First-principles data

Q: What does DFT (r2SCAN) give for the Os-rich APB on (2 1 0) with R = 1/2[1 -1 1] in CsCl-type OsAl?
A: The excess volume per area (against the perfect crystal with as many atoms) is 0.19 Å, the d<sub>min</sub>(Al-Al) is 2.84 Å, the shortest aluminum-osmium distance is 2.54 Å and the d<sub>min</sub>(Os-Os) is 2.62 Å.